First-principles data

HSE06 gives AlIn₄P₃Sb₂ (Imm2, no. 44) a calculated band gap Eg of 0.85 eV.